Q: What does PET-OMAD-S (machine-learned potential) give for the (10-11) facet of Hf2C (space group R-3m, #166) (11.1 Å thick)?
A: The surface energy is 2.21 J/m2.

Task: estimate the HSEsol+SOC result for the (10-10) facet of Ti6Bi2P (space group P-62m, #189) (12.5 Å thick) (remark: doubtful: it includes the strain energy of another functional's geometry).
Answer: surface energy 1.33 J/m2

Q: What does PET-OMat-S (machine-learned potential) give for the (010) facet of Ba3In4Ge2 (space group C2/m, #12) (4.8 Å thick)?
A: The surface energy is 0.49 J/m2.

Q: What does PET-OMat-S (machine-learned potential) give for the (010) surface of Pd3NiZn2 (space group Cmmm) (6.3 Å film)?
A: The surface energy is 1.33 J/m2.

Task: estimate the PET-OMAD-S (machine-learned potential) result for the (11-20) surface of HfTaNb (space group P3m1) (7.0 Å film).
Answer: surface energy 1.98 J/m2

Task: estimate the r2SCAN+rVV10 result for the (100) surface of CoVO4 (space group C2/m) (5.5 Å film).
Answer: surface energy 0.91 J/m2

Task: estimate the r2SCAN+D3(BJ) result for the (010) surface of Cd2HgS2Se (space group Imm2) (8.4 Å film).
Answer: surface energy 0.45 J/m2

Q: What does r2SCAN meta-GGA give for the (101) surface of YV2Al4 (space group I4/mmm) (12.3 Å film)?
A: The surface energy is 1.91 J/m2.

Q: What does HSE06 hybrid DFT give for the (11-20) facet of Cd4ZnS4Se (space group R3m, #160) (4.1 Å thick)?
A: The surface energy is 0.31 J/m2.

Task: estimate the r2SCAN meta-GGA result for the (11-20) facet of SrSnS3 (space group R-3, #148) (10.2 Å thick).
Answer: surface energy 0.39 J/m2

Q: What does HSE06 hybrid DFT give for the (001) surface of PdNi2P (space group Cmcm) (6.5 Å film) (remark: doubtful: it includes the strain energy of another functional's geometry)?
A: The surface energy is 1.86 J/m2.

Q: What does r2SCAN+SOC give for the (001) surface of VW5Mo6 (space group Immm) (13.3 Å film) (remark: doubtful: it includes the strain energy of another functional's geometry)?
A: The surface energy is 3.24 J/m2.

Task: estimate the MACE-MPA-0 (machine-learned potential) result for the (10-10) facet of La3IrNi2Sn3 (space group P-62m, #189) (6.4 Å thick).
Answer: surface energy 1.00 J/m2

Q: What does HSE06 hybrid DFT give for the (11-20) surface of La5NS4 (space group R-3m) (7.9 Å film) (remark: doubtful: it includes the strain energy of another functional's geometry)?
A: The surface energy is 1.01 J/m2.

Task: estimate the HSE06 hybrid DFT result for the (111) facet of Ba2MgH6 (space group Fm-3m, #225) (9.2 Å thick).
Answer: surface energy 0.27 J/m2

Task: estimate the GGA-PBEsol result for the (110) surface of TaNi2Al (space group Fm-3m) (6.3 Å film).
Answer: surface energy 2.30 J/m2